First-principles data

SiO2 on the (0001) and (000-1) surfaces of 4H-SiC, C atom (bonded to 4 Si at 1.79 to 1.86 Å; 2.5 Å from the defect's centre; 1.6 Å into the 4H-SiC from the interface at the Si face (0001) of 4H-SiC) at a C dangling bond (backed by three Si, a C adatom over a second-layer C) with N in place of the C (charge -1; spin moment 1 μB; 0.3 Å into the amorphous SiO2 from the interface at the Si face (0001) of 4H-SiC) in a stack
functional: DFT-HSE06
remark: one small model of the interface; its carriers may lie in a trap of the stack's own; atoms move off their sites
C IAO charge (ground state): -1.12 e